vdW-DF-cx gives a calcium-on-scandium substitution (site 2 of 2) in ordered Sc0.5In0.5N in P3m1 (1 out of 8) a net spin moment of the cell of 0.978 μB and a largest spin moment on one atom of 0.174 μB.